Calculated properties

Task: estimate the optB88-vdW//rev-vdW-DF2 result for the reaction Ni(iPr-dad)* → Ni* + iPr-dad* on Ni/Si-terminated NiSi(111) (iPr-dad: 1,4-diisopropyl-1,4-diazabutadiene) (remark: the same calculation in rev-vdW-DF2 missed its lab check; the barrier may be too low, as DFT didn't follow the whole path; the barrier may be far too high, as the path may not begin at the reactant's lowest pose).
Answer: reaction barrier measured from the adsorbed reactant 1.00 eV

Q: What does DD-PBE0 give for the O-site N dopant in low-density a-InGaZnO4 (5.24 g/cc) (site: O, original bond lengths: O–Zn 2.02 and 2.04 Å, O–In 2.22 and 2.23 Å) (remark: a learned potential made the glass; not checked against measurements, and a related check on crystals missed; one site in one model; includes a lasting rearrangement of the glass)?
A: The transition level (+/-) below Ec is 1.65 eV and the transition level (+/-) above Ev is 2.26 eV.

Q: What does ωB97M-V/C-PCM//B3LYP-D4 give for the aqueous-phase reaction between HF and GaCl2(NH2)(H2O) forming NH3 and GaFCl2(H2O) (undissociated species, c = 1 mol/L, pure H2O as implicit solvent only) (remark: checked against only a few measurements)?
A: The Gibbs free energy of reaction at 25 °C is 20.8 kJ/mol.

Task: estimate the GGA-PBEsol result for polar Pca2₁ HfO2 containing Tm on 12.5% of cation sites together with compensating O-site vacancies on 3.12% of O sites (0 GPa, Hf28Tm4O62 quasirandom supercell, single configuration, single domain, 1-axis on the long axis, 3-axis on the polarization vector as defined from cubic fluorite) (remark: not checked against measurements).
Answer: piezoelectric strain coefficient d33 -1.0 pm/V, piezoelectric strain coefficient d31 3.1 pm/V, piezoelectric strain coefficient d32 -3.5 pm/V, piezoelectric strain coefficient d15 5.4 pm/V, piezoelectric strain coefficient d24 9.5 pm/V and film piezoelectric modulus d33,f under substrate clamping, along c -1.28 pm/V

Q: What does transition-state theory on rev-vdW-DF2//r2SCAN+rVV10 give for RuO4 adsorbed on a full inhibitor layer of butanoic acid (bound by nPrCOOH → C4H7O2* + ½ H2; 6.1 per nm²), less one molecule per cell, on bare Cu(111) (1.48 nm² cell) (remark: not checked against measurements; it binds more strongly between the inhibitors; the adsorbed precursor is ionized, so this holds only at about one per cell; with estimated vibrations)?
A: The activation energy for molecular desorption from the Arrhenius equation at 250 °C is 0.52 eV, the log10 of the molecular desorption rate constant in s⁻¹ at 150 °C is 9.2, the log10 of the molecular desorption rate constant in s⁻¹ at 250 °C is 10.4 and the log10 of the molecular desorption rate constant in s⁻¹ at 350 °C is 11.2.

Q: What does HSE06 ΔSCF on r2SCAN+rVV10 geometries give for an N atom (bonded to 2 C and Hf, and to Zr of the surface; one of 2 alike) of intact adsorbed Hf(NMe2)4 on clean m-ZrO2(-111) (adsorbate coverage of 0.75 per nm²) (remark: not checked against measurements)?
A: The N 1s core-electron binding energy shift (ΔCEBE) relative to N coordinated by 2 C and one Hf in the free TDMAH molecule is -0.27 eV.

Q: What does r2SCAN+rVV10//rev-vdW-DF2 give for the reaction Rh(acac)(cod)* → Rh(cod)* + acac* on Rh(111) precovered with 3.8 NH per nm² (1.57 nm² cell, acac: acetylacetonate, cod: 1,5-cyclooctadiene) (remark: the same calculation in rev-vdW-DF2 missed its lab check on clean surfaces' barriers; DFT didn't follow the whole path; the slab's lower magnetic state isn't used)?
A: The reaction barrier measured from the adsorbed reactant is 0.42 eV.

Task: estimate the r2SCAN+rVV10 result for polar orthorhombic (Pca21) HfO2 with V on 12.5% of the cation sites and compensating vacancies on 3.12% of the cation sites (stress-free, one quasi-random Hf27V4O64 cell, uniform polarization reversal with oxygen crossing the cation planes, through Pbcm) (remark: this method missed its lab check; real films switch at far lower fields).
Answer: ideal coercive field from the steepest point of the switching energy profile, forward 18.6 MV/cm and intrinsic switching field from the maximum slope of the energy path, backward 27.0 MV/cm